Simulation summary

- monoclinic Na3Sc(BO3)2 [P21/c, No. 14]: r2SCAN + spin-orbit coupling spin-orbit-induced spin splitting in the valence band 0.00 meV, α (VB spin splitting) 0.00 eV Å, conduction-band spin splitting 0.00 meV, conduction band spin splitting parameter αc 0.00 eV Å
- rhombohedral bismuth indium oxide (BiInO3) [R-3, No. 148]: r2SCAN + spin-orbit coupling spin-orbit-induced spin splitting in the valence band 0.00 meV, α (VB spin splitting) 0.00 eV Å, conduction-band spin splitting 0.00 meV, conduction band spin splitting parameter αc 0.00 eV Å